Calculated properties

Task: estimate the r2SCAN result for the recoil ejection of H from the surface of Si(110):H (one H per top Si atom) plus 4.8 nm⁻² of extra H (topmost H, bonded to 1 surface Si atom, initial velocity along the outward normal, 1.25 nm² supercell, T = 0 K).
Answer: length of the H-Si bond anchoring it to the surface prior to recoil 1.49 Å and initial Bader charge of the H recoil atom -0.63 e